Computed values

| compound | symmetry | theory | transverse elastic wave velocity in the polycrystal [km/s] | Θ$_D$ (elastic) [K] |
|---|---|---|---|---|
| ordered Cs$_2$Sn$_{0.5}$Ge$_{0.5}$I$_{0.5}$Cl$_{5.5}$ | Cm, no. 8 | PET-OMAD-S (machine-learned potential) | 1.301 | 136.3 |